At the r²SCAN level, BN [#216] (in tension along [110], other stresses relaxed) shows a minimum eigenvalue of the acoustic tensor at 10% tensile strain of 213.1 GPa and a minimum eigenvalue of the acoustic tensor at 12.5% tensile strain of 145.8 GPa.
At the r²SCAN level, Si [#227] (under a constant hydrostatic pressure of 8 GPa, in shear on (111) along [11-2], other stresses relaxed, stress and strain counted from the hydrostatic state) shows a minimum acoustic wave modulus ρv_min² (24.5% shear strain) of 7.1 GPa.
According to r²SCAN, Rh [#225] (in shear on (001) along [100], other stresses relaxed) has a minimum acoustic wave modulus ρv_min² (12.2% shear strain) of 20.2 GPa.
According to r²SCAN, HfO2 [#14] (baddeleyite structure, axes a < b < c, β = 100°, in hydrostatic tension) has a stiffness of the softest long-wavelength acoustic mode at 3% mean linear strain of -1.1 GPa.
According to r²SCAN, Al2O3 [#167] (corundum-type structure, in biaxial tension in (0001), equal strains in the plane, free along its normal) has a ρv² of the softest acoustic branch as q → 0 (ε_biaxial = 10%) of 57.4 GPa and a ρv² of the softest acoustic branch as q → 0 (ε_biaxial = 14%) of 15.9 GPa.
According to r²SCAN, Au [#225] (in shear on (001) along [110], other stresses relaxed) has a minimum acoustic wave modulus ρv_min² (7% shear strain) of 0.2 GPa.
At the r²SCAN level, NiSi [#62] (MnP-type structure, axes b < a < c, in shear on (001) along [010], other stresses relaxed) shows a minimum acoustic wave modulus ρv_min² (8.8% shear strain) of 22.8 GPa.
At the r²SCAN level, NbLiO3 [#161] (LiNbO3-type structure, in shear on (01-12) along [01-1-1], other stresses relaxed) shows a minimum acoustic wave modulus ρv_min² (15.8% shear strain) of 2.8 GPa.
At the r²SCAN level, CoSi2 [#225] (fluorite-type structure, under a constant hydrostatic pressure of 4 GPa, in tension along [111], other stresses relaxed, stress and strain counted from the hydrostatic state) (remark: the structure may change to another form before the highest stress) shows a minimum eigenvalue of the acoustic tensor at 17.5% tensile strain of 27.5 GPa and a minimum eigenvalue of the acoustic tensor at 22.5% tensile strain of 28.1 GPa.
According to r²SCAN, LiTaO3 [R3c] (LiNbO3-type structure, in compression along [10-10], other stresses relaxed) has a lowest elastic wave modulus when strained 12% in compression of 40.8 GPa and a lowest elastic wave modulus when strained 16% in compression of 16.4 GPa.
At the r²SCAN level, WSi2 [#139] (C11b structure, in shear on (011) along [100], other stresses relaxed) shows a minimum acoustic wave modulus ρv_min² (10.5% shear strain) of 131.8 GPa and a minimum acoustic wave modulus ρv_min² (14% shear strain) of 99.9 GPa.
At the r²SCAN level, Si3N4 [#176] (β-Si3N4-type structure, in hydrostatic tension) shows a stiffness of the softest long-wavelength acoustic mode at 12% mean linear strain of 85.8 GPa.
According to r²SCAN, C [#227] (in uniaxial strain normal to (100), lateral lattice held) has a minimum eigenvalue of the acoustic tensor at 21% tensile strain of 173.2 GPa and a minimum eigenvalue of the acoustic tensor at 30% tensile strain of 26.2 GPa.
According to r²SCAN, TiN [#225] (in tension along [221], other stresses relaxed) has a minimum eigenvalue of the acoustic tensor at 10% tensile strain of 105.3 GPa and a minimum eigenvalue of the acoustic tensor at 12.5% tensile strain of 75.2 GPa.
According to r²SCAN, Mo [#229] (under a constant hydrostatic pressure of 8 GPa, in shear on (112) along [-1-11], other stresses relaxed, stress and strain counted from the hydrostatic state) has a minimum acoustic wave modulus ρv_min² (17.5% shear strain) of 11.8 GPa.
According to r²SCAN, Cu [#225] (in tension along [111], other stresses relaxed) has a minimum eigenvalue of the acoustic tensor at 10% tensile strain of 3.9 GPa.
At the r²SCAN level, TaN [#187] (WC-type structure, under a constant hydrostatic pressure of 4 GPa, in tension along [0001], other stresses relaxed, stress and strain counted from the hydrostatic state) shows a minimum eigenvalue of the acoustic tensor at 10% tensile strain of 134.8 GPa and a minimum eigenvalue of the acoustic tensor at 15% tensile strain of 75.4 GPa.
According to r²SCAN, Ta [#229] (in tension along [221], other stresses relaxed) (remark: past the first instability in r2SCAN) has a minimum eigenvalue of the acoustic tensor at 22.5% tensile strain of -5.1 GPa, a minimum eigenvalue of the acoustic tensor at 25% tensile strain of -13.7 GPa and a minimum eigenvalue of the acoustic tensor at 27.5% tensile strain of -23.1 GPa.
According to r²SCAN, Ir [#225] (under a constant hydrostatic tension of 2 GPa, in tension along [111], other stresses relaxed, stress and strain counted from the hydrostatic state) has a minimum eigenvalue of the acoustic tensor at 5% tensile strain of 139.8 GPa.
According to r²SCAN, AlRu [#221] (in shear on (112) along [11-1], other stresses relaxed) (remark: run without spin, though a magnetic state lies lower at the highest stress) has a minimum acoustic wave modulus ρv_min² (14% shear strain) of 69.4 GPa and a minimum acoustic wave modulus ρv_min² (17.5% shear strain) of 58.7 GPa.
According to r²SCAN, SiO2 [#152] (α-quartz structure, in biaxial tension in (11-20), equal strains in the plane, free along its normal) has a ρv² of the softest acoustic branch as q → 0 (ε_biaxial = 14%) of 36.8 GPa, a ρv² of the softest acoustic branch as q → 0 (ε_biaxial = 22%) of 25.4 GPa and a ρv² of the softest acoustic branch as q → 0 (ε_biaxial = 24%) of 21.2 GPa.
According to r²SCAN, Al [#225] (in shear on (111) along [-1-12], other stresses relaxed) has a minimum acoustic wave modulus ρv_min² (14% shear strain) of 18.9 GPa.
At the r²SCAN level, Ru [#194] (in tension along [0001], other stresses relaxed) shows a minimum eigenvalue of the acoustic tensor at 5% tensile strain of 145.3 GPa.
At the r²SCAN level, ScAl3 [#221] (L12 structure, in shear on (111) along [1-10], other stresses relaxed) shows a minimum acoustic wave modulus ρv_min² (17.5% shear strain) of 9.2 GPa.